Computed values

Q: What does DFT-HSE06 give for neutral Ti on the Ir site (Ti_{Ir}) in intermetallic Ti2CrIr [P4/mmm] (32 atoms per supercell, pure elements as reference) (remark: doubtful: it includes the strain energy of another functional's geometry)?
A: The defect formation energy is 3.1 eV.

Q: What does r2SCAN+rVV10 give for an intermetallic LaAuCu2(11-20) slab [R3m] (4.3 Å thick film) (remark: doubtful: it includes the strain energy of another functional's geometry)?
A: The surface energy γ is 1.3 J m-2.

Task: estimate the optPBE-vdW result for the (11-20) surface of Na6AsBi [P-6m2] (5.2 Å film).
Answer: E_vac − E_VBM 3.1 eV

Q: What does DFT-PBEsol give for an intermetallic Ba3Ga2(110) slab [C2/c] (12.3 Å thick film)?
A: The work function Φ is 2.4 eV.

Q: What does DFT-PBEsol give for ordered Al0.25In0.75N [Pm-3m]?
A: The bulk modulus B is 194 GPa.

Q: What does RS-DDH give for neutral Se on the S site (Se_{S}) (site 1 of 4) in ordered SnS1.5Se0.25Te0.25 [Cm] (24-atom host supercell)?
A: The calculated widest DOS gap near the Fermi level E_F is 1.022 eV and the calculated energy of the lowest unoccupied state relative to the highest occupied state is 1.022 eV.

Q: What does r2SCAN+SOC give for intermetallic Ti6CuRhPt4 [I4/mmm]?
A: The N(E) within ~0.4 eV of E_F is 1.006 states/eV per atom and the mixing energy relative to Ti3RhPt2 and Ti3CuPt2 in the P4/mmm structure is -7.421 meV atom⁻¹.

Task: estimate the MS2 result for strontium tungsten oxide (Sr2WO4) [Fmmm].
Answer: N(E) within ~0.4 eV of E_F 0.336 states/eV per atom